DFT results

Acetylacetone (enol) adsorbed on wurtzite CoO(0001) with 5.7 bridging OH per nm² (a model of native cobalt oxide) (slab cell with a surface area of 1.40 nm²) was studied in r2SCAN+rVV10 (remark: not checked against measurements), where its non-dissociative adsorption energy (negative if bound) equals -0.89 eV. Within r2SCAN + Landauer transport, the Σ55 (9-52)[11-2] symmetric tilt grain boundary in fcc Cu (remark: this method missed its lab check) is found to have an AR of 0.110 fΩ m², a mean reflection coefficient for electrons of 11.2 % and a Landauer–Büttiker conductance per unit area of 1.021 ×10¹⁵ S/m². Within ωB97M-V/SMD//B3LYP-D4, the aqueous etch step in which water breaks the Si-O bond of Si(OH)₃-OGe(OH)₃ (cluster model for SiGe oxide) (3 additional explicit water molecules, pure water, associative mechanism) (remark: this method missed its lab check) is found to have an effective activation Gibbs energy at 25 °C (maximum rise above the lowest preceding minimum, reactants included) of 79.6 kJ mol⁻¹ and a decadic logarithm of the Eyring–Polanyi rate per bond in s⁻¹ at 25 °C in neat water of -1.2. the gas-phase dissociative electron attachment e⁻ + NiHI → NiI + H⁻ was studied in PBE0-D3(BJ)//ωB97X-D3(BJ) (remark: not checked against measurements), where its thermochemical threshold at 0 K equals 1.58 eV. Within HSE, an O vacancy near the interface of SiO₂ on a Si₀.₇₅Ge₀.₂₅(001) layer strained to the Si lattice (5.7 Å into the amorphous SiO2 from interface 1, total charge 0, reaction: Si-Si + H2 → Si-H + H-Si) (remark: one path at one site in one model; not checked against measurements) is found to have a ΔEIS vs. neutral site + H₂(g) of 0.63 eV, an ETS − E(site⁰) − E(H₂, gas) of 2.33 eV and an EFS − E(site⁰) − E(H₂, gas) of -1.21 eV. Within ωB97M-V/SMD//B3LYP-D4, the aqueous cleavage of the Ga-O bond of GaF2(H2O)-OGa(OH)2(H2O) (a cluster model of Ga2O3) by water (3 further explicit waters, in pure water, hydrolysis) (remark: this method missed its lab check; includes the metal's uptake of water; the metal may hold too few waters; forms with a further bridge, which can be much lower, were left out) is found to have an electronic complexation energy (reactant complex minus separated reactants) of -103.3 kJ mol⁻¹, an Eel(TS) − ΣE_el(isolated reactants) for Ga–O cleavage of -55.3 kJ mol⁻¹ and an electronic energy ΔE of the product complex referenced to the free reactants of -73.8 kJ mol⁻¹. polar orthorhombic (Pca21) Hf0.5Zr0.5O2 with Ca on 3.12% of the cation sites and compensating vacancies on 1.56% of the O sites ((111) film at +1% biaxial strain, one quasi-random Zr16Hf15CaO63 cell, uniform polarization reversal with the polar and spacer layers swapping roles) was studied in r2SCAN+rVV10 (remark: not checked against measurements), where its ferroelectric switching barrier equals 49.7 meV per formula unit, its energy of the polarization-reversed state with respect to the starting state, for a fixed dopant arrangement equals 13.5 meV per formula unit, its Ps = ΔP/2 along the c axis equals 47.6 μC cm⁻² and its Ps (⊥ film plane) equals 27.4 μC cm⁻². Within r²SCAN, a Zn atom (bonded to 5 O; to 4 O without the defect; 2.51 Å from the defect) at interstitial H (charge +1; as a hydroxyl; nearest metals Zn at 2.5 Å, Zn at 2.5 Å, Zn at 2.5 Å, In at 2.6 Å and In at 2.7 Å) in a-InGaZnO (In:Ga:Zn = 2:1:2) (remark: such values missed their lab check; a learned potential made the glass; the structure isn't a minimum in HSE06) is found to have a nuclear quadrupole coupling constant C_Q of ⁶⁷Zn of 9.4 MHz and an EFG asymmetry parameter η of 0.32. Ge-doped polar orthorhombic Hf₀.₅Zr₀.₅O₂ (Pca2₁) with Ge on 6.25% of cation sites ((111) layer biaxially strained by 0%, one Hf₁₅Zr₁₅Ge₂O₆₄ quasirandom cell, no configurational averaging) was studied in r2SCAN+rVV10 (remark: not checked against measurements), where its mean strain-clamped static permittivity, electronic plus ionic equals 24.1, its low-frequency dielectric constant along the growth direction at constant strain equals 25.0, its average ion-clamped dielectric constant ε∞ equals 4.85, its static dielectric tensor component ε11 at fixed strain, with 1 along the long axis a equals 19.4, its static dielectric constant along b at fixed strain equals 26.4 and its εcc(0) at fixed strain, c being the polar axis equals 26.5. The band of the O-H stretch of hydrogen-bonded OH bonded to two Al (one mode per cell) at the reacting site before the step O-H* + SiMe3Cl → O-SiMe3* + HCl on OH-terminated α-Al₂O₃(0001) with 15.3 bridging OH nm⁻² (A_cell = 1.4 nm²) was studied in rev-vdW-DF2 (remark: such values missed their lab check in r2SCAN+rVV10), where its band position (harmonic approximation) equals 3429 cm^-1. Within transition-state theory with Eckart tunneling on PW6B95-D3(BJ)//ωB97X-D3(BJ), the gas-phase ligand exchange Cu(dmap)2 + AlH3 → CuH(dmap) + AlH2(dmap) (dmap: 1-dimethylamino-2-propoxide) (remark: not checked against measurements; in ωB97M-V at 300 °C it's limited by collisions, so only an upper bound; overstated, as the saddle lies below the reactants; the pair may be trapped as a complex) is found to have a log₁₀ of the rate coefficient in cm³ molecule⁻¹ s⁻¹ at 100 °C in the high-pressure limit of -9.4, a log₁₀ of the rate coefficient in cm³ molecule⁻¹ s⁻¹ at 200 °C in the high-pressure limit of -9.3, a log₁₀ of the rate coefficient in cm³ molecule⁻¹ s⁻¹ at 300 °C in the high-pressure limit of -9.3 and a log₁₀ of the rate coefficient in cm³ molecule⁻¹ s⁻¹ at 400 °C in the high-pressure limit of -9.2. The metal atom (of those within 4 Å) whose 1s level changes most at interstitial H (charge +1) in a-InGaZnO (In:Ga:Zn = 4:2:3) was studied in r²SCAN (remark: such values missed their lab check, which had only other elements; a learned potential made the glass; some sites aren't minima in HSE06; some sites include a lasting rearrangement of the glass), where its mean magnitude of the ¹¹⁵In quadrupolar coupling constant C_Q over 9 sites where that atom is In equals 200 MHz, its min abs(C_Q) for ¹¹⁵In over 9 sites where that atom is In equals 40 MHz, its unsigned quadrupolar coupling C_Q of the ¹¹⁵In nucleus, greatest value among 9 sites where the species is In equals 346 MHz, its 1σ width of the distribution of indium-115 quadrupolar coupling (C_Q) magnitudes over 9 In sites equals 89 MHz, its average absolute ¹¹⁵In quadrupole coupling constant C_Q for the 5 sites where In is bonded to 5 O equals 207 MHz and its average absolute ¹¹⁵In quadrupole coupling constant C_Q for the 3 sites where In is bonded to 6 O equals 193 MHz. Within r2SCAN+rVV10, a W atom (in Cl4W; bonded to 4 Cl, and to 3 Ru of the surface) of the adsorbed product of the step WCl5 → WCl4* + Cl* on clean Ru(0001) (adsorption density 0.99 nm⁻²) (remark: the product may have lower forms) is found to have a minimum bond distance r_min(W–Cl) of 2.29 angstrom, a longest W–Cl bond of 2.46 angstrom, a distance from W to the nearest surface Ru atom of 2.31 angstrom, a d_max(W–Ru_surf) of 3.01 angstrom and a height above the topmost non-hydrogen atom of the adsorbate-free surface of 2.1 angstrom. (2,4-dimethylpentadienyl)(ethylcyclopentadienyl)ruthenium adsorbed on bare monoclinic WO3(001) (associative (non-dissociative) adsorption at 0.92 nm⁻²) was studied in r2SCAN+rVV10 (remark: the gap nearly closes, so it's sensitive to the cell and method), where its net atoms-in-molecules (Bader) charge on the adsorbate equals 0.55 e, its E_vac(after adsorption) − E_vac(before adsorption) equals -2.02 eV and its absolute Hirshfeld spin moment of the adsorbate equals 0.54 μ_B. Within ωB97M-V//ωB97X-D3(BJ), the gas-phase ion-pair formation e⁻ + C6H6 → Ph⁺ + H⁻ + e⁻ (parent molecule: benzene) (remark: not checked against measurements) is found to have a thermochemical threshold at 0 K of 12.14 eV. H₂* on Si-terminated IrSi(011) (setting with b < a < c) was studied in r2SCAN+rVV10//rev-vdW-DF2 (remark: the same calculation in rev-vdW-DF2 missed its lab check on binding energies), where its ΔG_ads (harmonic approximation, 200 °C, 10 Pa) equals 0.64 eV, its ΔG_ads (harmonic approximation, 300 °C, 10 Pa) equals 0.78 eV and its ΔG_ads (harmonic approximation, 400 °C, 10 Pa) equals 0.92 eV. Within detailed balance with unit sticking on RPBE//rev-vdW-DF2, CH3 adsorbed on Si-terminated Mo5Si3(110) (remark: the same calculation in rev-vdW-DF2 missed its lab check on binding energies) is found to have a log10 of the rate constant for desorption in s⁻¹ at 200 °C of -1.2, a log10 of the rate constant for desorption in s⁻¹ at 300 °C of 1.9 and a log10 of the rate constant for desorption in s⁻¹ at 400 °C of 4.1. Within ωB97M-V//PBE0-D3(BJ), the gas-phase reaction RuI3 + NH3 → RuI2(NH2) + HI (remark: not checked against measurements; the products need a change of spin; the barrier from the reactants' complex may be much higher) is found to have a one-step barrier height in enthalpy at 298 K with respect to the free reactants of 75.3 kJ mol⁻¹, a Δ‡G (one step, 298 K, 1 bar, from separated reactants) of 115 kJ mol⁻¹, a Δ‡G (one step, 500 K, 1 bar, from separated reactants) of 143 kJ mol⁻¹ and a Δ‡G (one step, 700 K, 1 bar, from separated reactants) of 169 kJ mol⁻¹. breakdown of Ti(NH₂)F₃ already adsorbed on N/Ti-terminated TiN(100) into TiF₃* and NH₂* was studied in harmonic transition-state theory on r2SCAN+rVV10//rev-vdW-DF2 (remark: the same calculation in rev-vdW-DF2 missed its lab check on barriers), where its log10 of the forward rate constant in s⁻¹ at 200 °C equals -7.8, its log10 of the forward rate constant in s⁻¹ at 300 °C equals -4.0, its log10 of the forward rate constant in s⁻¹ at 400 °C equals -1.4 and its 300 °C reverse rate constant per site at unit coverages, log10(k/s⁻¹) equals 11.0. Within r2SCAN + Landauer transport, Ru segregated to the Σ3 (111)[11̄0] symmetric tilt GB in body-centred cubic Mo (on Mo sites, solute coverage 5.82 atoms/nm²) (remark: this method missed its lab check on pure metals' clean boundaries; may not be converged) is found to have a change in specific resistance relative to the clean grain boundary of 0.462 fΩ m², an AR of 1.25 fΩ m², a mean reflection coefficient for electrons of 60.2 % and a Landauer–Büttiker conductance per unit area of 0.4821 ×10¹⁵ S/m². Within HSE, oxygen on the tellurium site (O_Te) in alpha-GeTe (remark: this charge state isn't settled) is found to have a closest oxygen–germanium distance, charge state 0 of 1.85 angstrom, a displacement of O from the lattice site in charge state 0 of 0.85 angstrom, a closest oxygen–germanium distance, charge state -2 of 1.86 angstrom and a displacement of O from the lattice site in charge state -2 of 1.18 angstrom. Within LDA, perovskite SrTiO3 with 2 Y for Ti and 1 O vacancy in 8 formula units (lowest arrangement found, stress-free, space group P1, pseudocubic axes a ≤ b ≤ c) (remark: not checked against measurements; the cell is polar, so this may be a frozen ferroelectric's response; omits the quantum motion that keeps real SrTiO3 non-polar; includes local shifts around the defects) is found to have a point-charge polarization with formal ionic charges of 13.7 μC cm⁻². Within PBE0-D3(BJ)//ωB97X-D3(BJ), the gas-phase dissociative ionization e⁻ + PH2(OtBu) → PH(OtBu) + H⁺ + 2 e⁻ (remark: not checked against measurements) is found to have a thermochemical threshold at 0 K of 16.73 eV. The reaction [C4H9S]* + Ru(tmm)(CO)3 → [C4H9S]Ru(tmm)(CO)2* + CO (Ru(tmm)(CO)3 = tricarbonyl(trimethylenemethane)ruthenium) at a full inhibitor layer of butanethiol (bound by BuSH + OH* → C4H9S* + H2O; 5.2 per nm²) on amorphous InGaZnO₄ surface bearing 6.9 OH groups per nm² (surface cell area 1.16 nm², p = 10 Pa) was studied in transition-state theory on rev-vdW-DF2//r2SCAN+rVV10 (remark: not checked against measurements; a higher saddle may lie on the way; from a constrained structure, not a true saddle; one patch of a glass that a learned potential made; the slab has a lower form; with estimated vibrations), where its Arrhenius activation energy for reaction from the adsorbed state (250 °C) equals 2.98 eV, its log10 of the first-order rate constant for reaction of the adsorbed species, in s⁻¹, at 250 °C equals -15.8 and its log10 of the probability of reaction per gas-surface collision at 250 °C equals -30.3.